We ran SevenNet-l3i5 (machine-learned potential) on Cd2InGaO5 (space group P63/mmc) and found that its formation energy is -1.4 eV atom⁻¹. We ran MACE-MPA-0+D3(BJ) (machine-learned potential) on ideal β-cristobalite GeO2 and found that its formation energy is -1.7 eV atom⁻¹. In the lab, GeO2 (phase not stated) shows a formation enthalpy of -536.8 kJ/mol, or -1.855 eV/atom (298 K).